crystal; functional; remark; (2+/+) charge transition level above the VBM [eV]; (2+/+) charge transition level below the CBM [eV]; vacuum-aligned ε(+2/+1) [eV]
Se-site C in free-standing InSe single layer; r²SCAN+rVV10; "a lower state was found; such values missed their lab check"; -0.32; 2.39; -6.59